DFT results

tetragonal Pd$_2$LaBaO$_4$ (P4/mmm, No. 123) by DFT-r2SCAN => bulk modulus B 125 GPa
hexagonal AlCo$_2$Cu$_3$O$_6$ (P6$_3$/mcm, No. 193) by r²SCAN+U => bulk modulus B 195 GPa
monoclinic Sb$_3$AsO$_6$ (P2$_1$, No. 4) by r²SCAN+rVV10 => bulk modulus B 28 GPa
rhombohedral TiZrSc$_3$N$_5$ (R3m, No. 160) by DFT-r2SCAN => bulk modulus B 237 GPa